BaTaTeO6 [P-31c]; DFT (r2SCAN); Te 5p orbital occupancy per atom 1.4; centroid of the occupied Te 5p PDOS (EF = 0) -7.63 eV; O 2p orbital occupancy per atom 4.9; centroid of the occupied O 2p PDOS (EF = 0) -4.84 eV